| crystal | symmetry | case | theory | remark | result |
|---|---|---|---|---|---|
| strontium palladium arsenide SrPd$_2$As$_2$ | #139 | (100) face, t$_{film}$ = 4.4 Å | PBEsol | doubtful | work function φ 3.8 eV |
| tantalum carbide TaC | #194 | neutral vacant Ta site ($\mathrm{Vac_{Ta}}$), 32-atom cell, C-rich growth conditions | PBE | - | ΔE$_f$ 3.2 eV |
| ordered Hf$_{0.5}$Ti$_{0.5}$Si$_2$ | #2 | Nb substitutional on Hf ($\mathrm{Nb_{Hf}}$), 1-in-6 replacement | SevenNet-l3i5 (machine-learned potential) | - | energy of substitution 0.1 eV |
| SnPb3Te4 | Pm-3m | - | PBEsol | - | cell length a 6.389 angstrom |